Simulation summary

Within DFT-PBEsol, Lu<sub>3</sub>O (space group R-3c, #167) is found to have an electronic density of states near the Fermi level (within about 0.2 eV) of 0.884 states/eV per atom.